rev-vdW-DF2 gives AlH2F(ads) on Mo(110) (remark: some starts fell apart, so it may be short-lived) a shortest bond from adsorbate Al to surface Mo of 2.64 Å, a shortest bond from adsorbate H to surface Mo of 1.82 Å, a Al-F bond length within the adsorbate of 1.66 Å and a longest Al-H bond length within the adsorbate of 1.85 Å.